Calculated properties

VPd3Te4 (P-43m, #215)
functional: r2SCAN+rVV10
field gradient Vzz (Pd): -3.33 ×10²¹ V/m²
field gradient's asymmetry (Pd): 0.00
quadrupole coupling size (Pd): 53.1 MHz
highest NQR line (Pd): 15.9 MHz
field gradient Vzz (V): 0.00 ×10²¹ V/m²
field gradient Vzz (Te): -20.9 ×10²¹ V/m²

HfZrCN (R3m)
functional: r²SCAN
field gradient Vzz (Hf): 2.04 ×10²¹ V/m²
field gradient's asymmetry (Hf): 0.00
quadrupole coupling size (Hf): 166 MHz
highest NQR line (Hf): 35.7 MHz
field gradient Vzz (Zr): -0.02 ×10²¹ V/m²
field gradient Vzz (C): 0.15 ×10²¹ V/m²

GaPtNiSc (P-3m1, #164)
functional: r²SCAN
field gradient Vzz (Sc): -1.48 ×10²¹ V/m²
field gradient's asymmetry (Sc): 0.00
quadrupole coupling size (Sc): 7.87 MHz
highest NQR line (Sc): 1.69 MHz
field gradient Vzz (Ni): -3.80 ×10²¹ V/m²
field gradient's asymmetry (Ni): 0.00

Hf3N2 (R-3c, #167)
functional: r²SCAN
field gradient Vzz (Hf): 16.3 ×10²¹ V/m²
field gradient's asymmetry (Hf): 0.35
quadrupole coupling size (Hf): 1329 MHz
highest NQR line (Hf): 281 MHz
field gradient Vzz (N): -0.89 ×10²¹ V/m²
field gradient's asymmetry (N): 0.00